DFT results

SevenNet-l3i5 (machine-learned potential) run on cubic LiAg2Ga intermetallic (Fm-3m, No. 225), (110) slab, slab thickness = 4.5 Å finished: surface energy per unit area = 0.6 J/m²
DFT (PBE) run on tetragonal tungsten titanium oxide (WTiO4) (I-4m2, No. 119), (100) slab, slab thickness = 3.9 Å finished: surface energy per unit area = 0.7 J/m²
BLYP run on Nb2O5 (Pmmn), (010) surface, 12.9 Å film (remark: doubtful: it includes the strain energy of another functional's geometry) finished: surface energy per unit area = 0.3 J/m²
EAM (force field) run on hcp Al(10-10) surface, slab thickness = 7.4 Å finished: surface energy per unit area = 0.9 J/m² [measured: Al (fcc, Fm-3m): mean surface energy = 1.14 J/m²]
MS2 run on orthorhombic ruthenium nickel germanide (RuNiGe2) (Pmn21, No. 31), (010) slab, slab thickness = 11.2 Å (remark: doubtful: it includes the strain energy of another functional's geometry) finished: surface energy per unit area = 2.6 J/m²
PBE+D4 run on tetragonal Ag2Cu2Al intermetallic (I4mm, No. 107), (110) slab, slab thickness = 8.4 Å (remark: doubtful: it includes the strain energy of another functional's geometry) finished: surface energy per unit area = 1.6 J/m²
r2SCAN+D3(BJ) run on hexagonal lithium arsenide (Li3As) (P6/mmm, No. 191), (11-20) slab, slab thickness = 4.5 Å (remark: doubtful: it includes the strain energy of another functional's geometry) finished: surface energy per unit area = 0.5 J/m²
PBE+D3(BJ) run on monoclinic lithium gallium aluminum oxide (Li2GaAlO4) (C2/m, No. 12), (010) slab, slab thickness = 5.7 Å (remark: doubtful: it includes the strain energy of another functional's geometry) finished: surface energy per unit area = 2.1 J/m²
optB86b-vdW run on tetragonal Ge1 Si1 W1(110) surface (I4mm, No. 107), slab thickness = 11.6 Å (remark: doubtful: it includes the strain energy of another functional's geometry) finished: surface energy per unit area = 2.3 J/m²
DFT (PBE) run on monoclinic gallium aluminum arsenide (GaAlAs2) (C2, No. 5), (100) slab, slab thickness = 20.3 Å finished: surface energy per unit area = 0.6 J/m²
DFT (PBE) run on hexagonal hafnium vanadium nitride (HfVN2) (P-6m2, No. 187), (11-20) slab, slab thickness = 7.3 Å (remark: doubtful: it includes the strain energy of another functional's geometry) finished: surface energy per unit area = 2.1 J/m²
PET-OMat-S (machine-learned potential) run on Li3Al2GaO6 (C2/m), (010) surface, 12.8 Å film finished: surface energy per unit area = 1.9 J/m²
PW91 run on tetragonal CoAgCu intermetallic (I4mm, No. 107), (110) slab, slab thickness = 3.7 Å (remark: doubtful: it includes the strain energy of another functional's geometry) finished: surface energy per unit area = 1.4 J/m²
DFT (r2SCAN) run on rhombohedral S1 Se1 Sn2(11-20) surface (R-3m, No. 166), slab thickness = 8.3 Å (remark: doubtful: it includes the strain energy of another functional's geometry) finished: surface energy per unit area = 0.1 J/m²
DFT (LDA) run on rhombohedral Bi(11-20) surface, slab thickness = 11.3 Å finished: surface energy per unit area = 0.5 J/m² [measured: Bi (phase not stated): mean surface energy = 0.55 J/m² (523 K)]
PET-OMAD-S (machine-learned potential) run on orthorhombic C1 Nb2 Te1(100) surface (Imm2, No. 44), slab thickness = 6.4 Å finished: surface energy per unit area = 1.0 J/m²
DFT (PBE) run on orthorhombic hafnium tin oxide (HfSnO4) (Cmmm, No. 65), (100) slab, slab thickness = 10.1 Å (remark: doubtful: it includes the strain energy of another functional's geometry) finished: surface energy per unit area = 1.0 J/m²
DFT (r2SCAN) run on tetragonal gadolinium palladium phosphide (GdPd2P2) (I4/mmm, No. 139), (100) slab, slab thickness = 4.1 Å (remark: doubtful: it includes the strain energy of another functional's geometry) finished: surface energy per unit area = 1.3 J/m²
r2SCAN+SOC run on silver subfluoride (Ag2F), (11-20) slab, slab thickness = 7.6 Å (remark: doubtful: it includes the strain energy of another functional's geometry) finished: surface energy per unit area = 0.8 J/m²
revTPSS run on monoclinic tantalum niobium phosphide (TaNbP4) (Cm, No. 8), (010) slab, slab thickness = 8.1 Å (remark: doubtful: it includes the strain energy of another functional's geometry) finished: surface energy per unit area = 2.1 J/m²
DFT (LDA) run on orthorhombic cobalt nickel silicide (CoNi2Si6) (Immm, No. 71), (100) slab, slab thickness = 5.7 Å finished: surface energy per unit area = 1.9 J/m²
PW91 run on tetragonal tantalum niobium carbide (Ta2NbC3) (I4/mmm, No. 139), (001) slab, slab thickness = 13.4 Å (remark: doubtful: it includes the strain energy of another functional's geometry) finished: surface energy per unit area = 1.4 J/m²
DFT (PBE) run on C49-TiSi2(001) surface, slab thickness = 3.6 Å finished: surface energy per unit area = 1.7 J/m²
DFT (PBEsol) run on GeSiO4 (P-421m), (100) surface, 4.4 Å film (remark: doubtful: it includes the strain energy of another functional's geometry) finished: surface energy per unit area = 0.7 J/m²